compound, symmetry, case, functional, computed band gap [eV], experimental value
Mg2GeSe4, Pnma, on the r2SCAN structure, mBJ, 2.30, "band gap 2.02 eV (orthorhombic, single crystal)"
triclinic Cs₂In₂O₁₆Te₆, "P1̄, No. 2", -, HSE06, 4.43, -